[HSE06] CoCu6Al7 (space group P2/m, No. 10), +1.5% biaxial strain parallel to (001): theoretical band gap = 0.00 eV
[r2SCAN] RhCu3 (space group I4/mmm), +3.6% shear strain between [100] and [001]: theoretical band gap = 0.00 eV